formula & case & functional & remark & change in ionization potential relative to the bare film (from the bulk VBM, averaged over both surfaces) [eV] \\
\hline
a free-standing (010) film of 6 cation layers cut from polar orthorhombic (Pca21) ZrO2 & polar axis c, with 1 NH3 taken up on each face per 27 Å² cell & r2SCAN+rVV10 & not checked against measurements; the bare film is only metastable; sensitive to the arrangement of H & -1.98 \\